DFT results

SrNiPdSi (P-6m2) by r2SCAN → electronic density of states near the Fermi level (within about 0.2 eV) 0.521 states/eV per atom
Pb₅SSe₂Te₂ (R3m) by MACE-MPA-0 (machine-learned potential) → average volume per atom 32 Å3/atom